With r2SCAN, we obtain for monoclinic ordered La2Cr2Se0.5S0.5 (C2/m) (remark: not the ground state; doubtful; without LO-TO splitting) a highest-frequency Γ mode without LO–TO splitting of 226 cm-1.
Calculations on tetragonal ordered Ge0.2Si0.8 (I-4m2) with PBEsol (remark: without LO-TO splitting) yield a highest-frequency Γ mode without LO–TO splitting of 493 cm-1.